Calculated properties

[DFT-PBEsol] Co1 Cr1 Fe1 Si1 (F4̄3m) (remark: doubtful): DOS within ~0.2 eV of E_F = 0.891 states/eV per atom, ⟨v_F⟩ = 1.637 10⁵ m/s, spin polarization near the Fermi level = 24.68 %, largest on-site spin moment = 2.303 μ_B